Simulation summary

Within r²SCAN+rVV10, trigonal Hf2PtSSe5 (#156) (at p = 4 GPa) (remark: without LO-TO splitting) is found to have a top optical phonon of 333 cm⁻¹.